With r²SCAN, we obtain for BaYBS$_{4}$ in #12 (in the BaBiBS$_{4}$ lattice) a ⟨d$_{NN}$⟩ of 2.261 Å and a ⟨d⟩ from the Y site to its 3 NNs of 2.772 Å.

Calculations on CoSn$_{2}$ in #225 ((001) biaxial strain, ε$_{∥}$ = +1%, ε$_{⊥}$ = 0) with r²SCAN yield a ⟨d$_{NN}$⟩ of 2.677 Å, a shortest bond length from Sn to its first coordination sphere of 2.677 Å and a longest Sn–neighbour distance in the first coordination sphere of 2.677 Å.

Calculations on LaSc$_{2}$LuO$_{6}$ in #156 (in the LaY$_{2}$LuO$_{6}$ lattice) with r²SCAN yield a ⟨d$_{NN}$⟩ of 2.192 Å and an average distance from the Sc site to its first coordination shell of 2.289 Å.

Calculations on CuIrGa$_{2}$ in #225 (in the LiIrGa$_{2}$ lattice) with PBEsol yield a ⟨d$_{NN}$⟩ of 2.605 Å and a ⟨d⟩ from the Cu site to its 8 NNs of 2.605 Å.

With PBEsol, we obtain for ScCd$_{2}$ in #191 (in the YCd$_{2}$ lattice) a ⟨d$_{NN}$⟩ of 2.962 Å and a ⟨d⟩ from the Sc site to its 14 NNs of 3.310 Å.

Calculations on HfGaZn in #74 (in the HfGaAl lattice) with r²SCAN yield a ⟨d$_{NN}$⟩ of 2.755 Å and a ⟨d⟩ from the Zn site to its 6 NNs of 2.610 Å.

With HSE06, we obtain for ZnHgS2 in P3m1 (on the lattice of ZnHgSe2) a ⟨d$_{NN}$⟩ of 2.527 Å and a ⟨d⟩ from the S site to its 4 NNs of 2.576 Å.

With r²SCAN, we obtain for Ag2Zn in I4/mmm (+2.4% biaxial strain in the (100) plane, other dimensions held) a ⟨d$_{NN}$⟩ of 2.786 Å, a shortest bond length from Zn to its first coordination sphere of 2.786 Å and a longest Zn–neighbour distance in the first coordination sphere of 2.919 Å.

Calculations on InGaSSe in #156 ((0001) biaxial strain, ε$_{∥}$ = +1.5%, ε$_{⊥}$ = 0) with r2SCAN+D3(BJ) yield a ⟨d$_{NN}$⟩ of 2.514 Å, a shortest bond length from Se to its first coordination sphere of 2.606 Å and a longest Se–neighbour distance in the first coordination sphere of 2.606 Å.

Calculations on Rb2SeBr6 in Fm-3m (on the lattice of Rb2SeCl6) with HSE06 yield a ⟨d$_{NN}$⟩ of 2.776 Å and an average distance from the Br site to its first coordination shell of 2.536 Å.

With HSE06, we obtain for Ca2TiO4 in I4/mmm (on the lattice of Ca2SiO4) a ⟨d$_{NN}$⟩ of 1.936 Å and a ⟨d⟩ from the Ti site to its 6 NNs of 1.839 Å.

With PBEsol, we obtain for LuMn$_{2}$Sb$_{2}$ in #164 a ⟨d$_{NN}$⟩ of 2.674 Å and a cell length a of 4.325 Å.